DFT results

PBE0-D3(BJ)/SMD//B3LYP-D4 with 12 explicit outer waters run on acid–base equilibrium [Sc(NO3)(H2O)5]²⁺ ⇌ H⁺ + [Sc(NO3)(OH)(H2O)4]⁺ in aqueous medium, ligand, in any protonation state: nitrate (remark: the same calculation in ωB97M-V/SMD missed its lab check; the method's mean absolute error on like measurements is 2.2 log units; a species may have a lower form) finished: pKa value at 25 °C = 4.0
PBE0-D3(BJ)/SMD//B3LYP-D4 with no outer waters and a literature proton hydration energy run on loss of H⁺ from the monoanion C4H5O5⁻ to form the dianion C4H4O5²⁻ in water, ligand, in any protonation state: L-malate (remark: the same calculation in ωB97M-V/SMD missed its lab check; the method's mean absolute error on like measurements is 3.8 log units) finished: pKa value at 25 °C = 9.0
r2SCAN-D4/SMD//B3LYP-D4 with 12 explicit outer waters run on reaction [B(C4H4O6)(OH)] + H2O ⇌ [B(C4H4O6)(OH)2]⁻ + H⁺ in aqueous solution, ligand, in any protonation state: L-tartrate (remark: the same calculation in ωB97M-V/SMD missed its lab check; the method's mean absolute error on like measurements is 2.6 log units) finished: pKa value at 25 °C = -2.2
r2SCAN-D4/SMD//B3LYP-D4 with no outer waters and a literature proton hydration energy run on acid dissociation [Hg(C3H4N2)(H2O)5]²⁺ ⇌ [Hg(C3H4N2)(OH)(H2O)]⁺ + 3 H2O + H⁺ in water, ligand, in any protonation state: pyrazole (remark: the same calculation in ωB97M-V/SMD missed its lab check; the method's mean absolute error on like measurements is 4.0 log units) finished: pKa value at 25 °C = -4.2